Q: What does HSE06 (partly with r²SCAN force constants) + T-matrix and Boltzmann transport give for Sc on C's site in 4H-SiC in P63mc (4H polytype, hexagonal (h) C site, charge +1, Sc relaxed off the site, like an interstitial beside a vacancy, no free-carrier scattering, averaged over directions) (remark: the same calculation in r2SCAN missed its lab check on dopants that give free carriers; the defect's scattering is probably a little low; from a small supercell, whose images affect the defect strongly)?
A: The lattice thermal conductivity (LTC) with 1 × 10^17 defects/cm^3 at room temperature is 470 W/(m·K), the k_L (300 K, defect conc. 1e18 cm⁻³) is 454 W/(m·K), the κ_L at room temperature with 1 × 10¹⁹ defects/cm³ is 358 W/(m·K) and the κ_L at room temperature with 1 × 10²⁰ defects/cm³ is 186 W/(m·K).